{"compound": "Cu6InO8Cl", "space_group": "Fm-3m", "method": "PBEsol+DMFT", "largest lasting moment of a d shell in the paramagnet [μB]": 0.429, "largest instantaneous moment of a d shell [μB]": 0.895}
{"compound": "RuOsTe2Se2", "space_group": "C2", "method": "PBEsol+DMFT", "largest lasting moment of a d shell in the paramagnet [μB]": 0.056, "largest instantaneous moment of a d shell [μB]": 1.353}
{"compound": "D022 VPd3", "space_group": "I4/mmm", "system": "Fe substituting for V, 1 in 8", "method": "PBEsol+DMFT", "largest lasting moment of a d shell in the paramagnet [μB]": 2.894, "largest instantaneous moment of a d shell [μB]": 3.006}
{"compound": "Pt3Ni4", "space_group": "Immm", "system": "(010) surface, 5.4 Å film", "method": "PBEsol+DMFT", "largest lasting moment of a d shell in the paramagnet [μB]": 0.909, "largest instantaneous moment of a d shell [μB]": 1.087}
{"compound": "α-iron(II) molybdate", "method": "PBEsol+DMFT", "largest lasting moment of a d shell in the paramagnet [μB]": 3.784, "largest instantaneous moment of a d shell [μB]": 3.825}
{"compound": "Rh3NiGa2", "space_group": "P-3m1", "method": "PBEsol+DMFT", "largest lasting moment of a d shell in the paramagnet [μB]": 0.580, "largest instantaneous moment of a d shell [μB]": 1.190, "mass enhancement of the quasiparticles": 1.834}
{"compound": "FeF2", "system": "(001) film, about 10 Å thick, with Br for the outermost F", "method": "PBEsol+DMFT", "largest lasting moment of a d shell in the paramagnet [μB]": 3.914, "largest instantaneous moment of a d shell [μB]": 3.928}
{"compound": "Ru3CoAgAl5", "space_group": "Cm", "method": "PBEsol+DMFT", "largest lasting moment of a d shell in the paramagnet [μB]": 1.750, "largest instantaneous moment of a d shell [μB]": 1.946}
{"compound": "HfPd2In (110)", "space_group": "P4/mmm", "system": "thickness t = 4.7 Å", "method": "PBEsol+DMFT", "largest lasting moment of a d shell in the paramagnet [μB]": 0.022, "largest instantaneous moment of a d shell [μB]": 0.778, "mass enhancement of the quasiparticles": 1.010}
{"compound": "L10 CoNi", "space_group": "P4/mmm", "system": "(110) surface, 5.1 Å film", "method": "PBEsol+DMFT", "largest lasting moment of a d shell in the paramagnet [μB]": 1.687, "largest instantaneous moment of a d shell [μB]": 1.890}
{"compound": "HfTiN2", "space_group": "I41/amd", "system": "neutral Ti vacancy, 32-atom cell", "method": "PBEsol+DMFT", "largest lasting moment of a d shell in the paramagnet [μB]": 0.147, "largest instantaneous moment of a d shell [μB]": 1.461}
{"compound": "Mn2PtPd (110)", "space_group": "Pmmm", "system": "thickness t = 8.9 Å", "method": "PBEsol+DMFT", "remark": "not the ground state", "largest lasting moment of a d shell in the paramagnet [μB]": 4.092, "largest instantaneous moment of a d shell [μB]": 4.164}